r²SCAN gives Hf3GeN2 (P6_3/mmc) a N quadrupolar coupling magnitude of 0.102 MHz and a N NQR frequency ν_NQR (highest line) of 0.076 MHz.